Relaxed structures from a DFT study of a free-standing 0.63 nm diameter [001] nanowire of Al3Hf (I4/mmm); D022 structure, 16 atoms per repeat

They can include metastable forms, forms that only their symmetry keeps from distorting, and reference structures, such as a clean host or a free molecule. Many lattices were held, and may come from another functional.

A wire (12 Al and 4 Hf atoms), relaxed in PBEsol:
16
Lattice="8.849 0 0 0 16.6 0 0 -8.3 14.376" pbc="T F F"
Hf 4.236 4.308 5.233
Al 2.216 2.362 5.416
Al 0.337 4.245 5.423
Al 2.218 6.233 5.499
Al 6.611 5.84 5.705
Al 6.645 3.247 6.261
Hf 0.078 6.274 7.202
Hf 0.174 2.189 7.338
Al 4.103 2.396 7.289
Al 2.208 4.303 7.349
Al 4.206 6.109 7.323
Al 6.627 5.342 8.38
Al 6.64 2.666 8.852
Al 0.195 4.271 9.147
Al 2.193 2.451 9.264
Hf 4.33 4.163 9.326

A wire (12 Al and 4 Hf atoms), relaxed in PBEsol:
16
Lattice="8.849 0 0 0 16.6 0 0 -8.3 14.376" pbc="T F F"
Hf 4.424 4.371 5.332
Al 2.186 6.034 5.535
Al 6.663 6.034 5.535
Al 0 4.319 5.59
Al 2.212 2.705 5.744
Al 6.637 2.705 5.744
Hf 0 6.413 7.261
Hf 0 2.293 7.409
Al 4.425 2.552 7.356
Al 4.424 6.136 7.445
Al 2.212 4.609 7.647
Al 6.637 4.609 7.647
Al 2.239 2.496 9.07
Al 6.61 2.496 9.07
Al 0 4.407 9.173
Hf 4.424 4.223 9.45

A wire (12 Al and 4 Hf atoms), relaxed in r2SCAN:
16
Lattice="8.849 0 0 0 16.6 0 0 -8.3 14.376" pbc="T F F"
Al 1.891 4.216 5.017
Al 2.564 1.72 5.281
Al 7.034 3.953 5.52
Al 5.709 6.175 5.721
Al 2.916 6.367 5.857
Hf 4.358 3.665 6.328
Hf 0.018 5.701 6.47
Hf 0.4 2.648 6.743
Al 6.598 2.659 7.804
Al 2.883 1.921 7.903
Al 2.158 4.69 7.928
Al 6.488 5.342 8.086
Al 4.122 6.345 8.125
Al 8.563 4.2 8.997
Hf 4.41 3.804 9.295
Al 1.755 2.994 9.933

A wire (12 Al and 4 Hf atoms, net moment 2.2 μB), relaxed in r2SCAN:
16
Lattice="8.849 0 0 0 16.6 0 0 -8.3 14.376" pbc="T F F"
Al 1.915 4.236 4.988
Al 2.574 1.648 5.243
Al 7.004 3.89 5.484
Al 5.696 6.123 5.756
Al 2.894 6.369 5.912
Hf 4.323 3.664 6.353
Hf 0.007 5.655 6.448
Hf 0.431 2.67 6.688
Al 6.639 2.662 7.781
Al 2.865 1.915 7.911
Al 2.129 4.77 7.978
Al 6.503 5.36 8.112
Al 4.141 6.417 8.166
Al 8.573 4.191 8.985
Hf 4.412 3.824 9.26
Al 1.762 3.006 9.943
